Calculated properties

TiNa3F7 (space group R3m, no. 160) | DFT-PBEsol | Voigt–Reuss–Hill shear modulus: 10.23 GPa | modulus of elasticity (Hill average): 28.26 GPa | second-order elastic constant C11: 43.65 GPa | second-order elastic constant C12: 32.84 GPa | second-order elastic constant C13: 32.30 GPa | second-order elastic constant C33: 88.55 GPa
La3Ga2 (space group I4/mmm) | MACE-MPA-0 (machine-learned potential) (remark: doubtful: it relaxed to a cell whose proportions differ from the given one's by over 8%) | Voigt–Reuss–Hill shear modulus: 17.51 GPa | modulus of elasticity (Hill average): 46.23 GPa | second-order elastic constant C11: 55.81 GPa | second-order elastic constant C12: 35.56 GPa | second-order elastic constant C13: 36.28 GPa | second-order elastic constant C33: 57.78 GPa
Ni4Lu3YSb4 (space group P-43m, no. 215) | PET-OMat-S (machine-learned potential) | Voigt–Reuss–Hill shear modulus: 64.11 GPa | modulus of elasticity (Hill average): 155.8 GPa | highest Gamma-point phonon wavenumber of the calculated cell: 209.3 cm⁻¹ | energy of mixing ΔE_mix (reference states: YNiSb and LuNiSb, both in space group F-43m): 1.466 meV per atom | Poisson's ratio νH in the Hill approximation: 0.215 | aggregate compressional wave velocity VP: 4.440 km s⁻¹
ordered Zn2SbI0.5Br0.5 (space group I-4, no. 82) | PET-OMAD-S (machine-learned potential) | Voigt–Reuss–Hill shear modulus: 13.92 GPa | modulus of elasticity (Hill average): 36.71 GPa | second-order elastic constant C11: 43.31 GPa | second-order elastic constant C12: 29.64 GPa | second-order elastic constant C13: 26.96 GPa | second-order elastic constant C33: 50.83 GPa